Simulation summary

When Ce substituting for Si in Ge3Si3N8 in P-6 (1 in 6) is calculated with DFT-PBE, the length of lattice vector a is 8.123 Å, the cell parameter along the c axis is 3.101 Å, the mean distance between the dopant and its 4 nearest neighbours is 2.147 Å and the ΔV_atom/V_atom is 6.533 %.

When a nanosheet of ordered YCI0.5Br0.5 in Cm (1 layer) is calculated with PBE+D3(BJ), the density of states within about 0.2 eV of the Fermi energy is 0.282 states/eV per atom.

When a (110) film of Nb (about 9 Å thick, with Ta for the outermost Nb) is calculated with DFT-PBEsol, the work function is 4.83 eV.

We ran MACE-MPA-0 (machine-learned potential) on DyLaRu6BC3 in P-6m2 and found that its isotropic shear modulus μ (Hill approximation) is 91.43 GPa, its aggregate Young's modulus Y (VRH) is 242.7 GPa and its Γ-point frequency of the computational cell's topmost phonon branch is 609.5 cm⁻¹.

We ran MACE-MPA-0 (machine-learned potential) on AlIn2ScO6 in Cm and found that its Γ-point frequency of the computational cell's topmost phonon branch is 672.5 cm⁻¹.

When Mo5CrSi2 in P-4m2 is calculated with DFT-r2SCAN (remark: doubtful: it includes the strain energy of another functional's geometry), the formation energy from the elements is -0.25 eV per atom.

We ran DFT-PBEsol on the (11-20) surface of PtAu in P-6m2 (4.2 Å film) and found that its work function is 5.26 eV.

We ran PET-OMat-S+D3(BJ) (machine-learned potential) on a neutral vacancy on the Mg sublattice in ordered Mg0.5Hg0.5Te in R3m (28-atom cell, from the pure elements) and found that its formation enthalpy is 3.07 eV.